The neutral Ti vacancy (VTi) in trigonal S4 Sn1 Ti1 in P3m1 (24-atom host supercell) was studied in PBE+D3(BJ), where its average outward displacement of the defect's nearest neighbors equals -0.020 Å and its maximum atomic displacement in the host lattice equals 0.115 Å. Within DFT (PBEsol), a neutral Te vacancy in Mg3ZnS2Te2 in Cmm2 (32-atom cell) is found to have an average outward displacement of the defect's nearest neighbors of -0.330 Å and a maximum atomic displacement in the host lattice of 0.785 Å. Within r2SCAN meta-GGA, the neutral Ta vacancy (VTa) (3-fold site) in hexagonal Al1 C2 Ta3 in P63/mmc (48-atom host supercell) is found to have an average outward displacement of the defect's nearest neighbors of 0.002 Å and a maximum atomic displacement in the host lattice of 0.119 Å. Within DFT (PBEsol), a neutral Cd-on-Pt antisite in CdPtF6 in R-3 (32-atom cell) is found to have an average outward displacement of the defect's nearest neighbors of 0.212 Å and a maximum atomic displacement in the host lattice of 0.217 Å. Within DFT (PBEsol), a neutral La antisite on the Fe site (LaFe) in filled skutterudite LaFe4P12 (34-atom host supercell) is found to have an average outward displacement of the defect's nearest neighbors of 0.394 Å and a maximum atomic displacement in the host lattice of 0.967 Å. Within DFT (PBEsol), the neutral Mo vacancy (VMo) (site 1 of 2) in hexagonal molybdenum mononitride in P63/mmc (biaxial ε∥ = -0.8% on (0001), 32 atoms/cell) is found to have an average outward displacement of the defect's nearest neighbors of 0.021 Å and a maximum atomic displacement in the host lattice of 0.163 Å. A neutral Mo vacancy (site 2 of 2) in WMo3N4 in P-3m1 (32-atom cell) was studied in DFT (PBE), where its average outward displacement of the defect's nearest neighbors equals 0.004 Å and its maximum atomic displacement in the host lattice equals 0.097 Å. Within DFT (PBEsol), the neutral Sb vacancy (VSb) in cubic boron antimonide in F-43m (32-atom host supercell) is found to have an average outward displacement of the defect's nearest neighbors of 0.131 Å and a maximum atomic displacement in the host lattice of 0.131 Å. A neutral Br antisite on the P site (BrP) in hexagonal Br2 P1 Rb1 Ti1 in P-6m2 (35-atom host supercell) was studied in DFT (PBEsol), where its average outward displacement of the defect's nearest neighbors equals 0.219 Å and its maximum atomic displacement in the host lattice equals 0.219 Å. The neutral N vacancy (VN) (next to 1 Sn and 3 Zn) in rhombohedral zinc tin nitride in R3m (28-atom host supercell) was studied in DFT (PBEsol), where its average outward displacement of the defect's nearest neighbors equals 0.177 Å and its maximum atomic displacement in the host lattice equals 0.358 Å. Within DFT (PBE), a neutral Ge vacancy (next to 1 Ge and 3 Si) in Si3Ge5 in P-42m (under -1% of biaxial strain in the (001) plane, 32-atom cell) is found to have an average outward displacement of the defect's nearest neighbors of -0.363 Å and a maximum atomic displacement in the host lattice of 0.539 Å. A neutral Ge vacancy (site 2 of 11) in Ge11Si in P1 (24-atom cell) was studied in DFT (PBE), where its average outward displacement of the defect's nearest neighbors equals -0.149 Å and its maximum atomic displacement in the host lattice equals 0.360 Å.